Compound	Symmetry	Functional	Remark	Magnetization M [μB per atom]
Rh5AlFeCu5O13	P3m1	r2SCAN+U	the magnetic order is undecided	0.00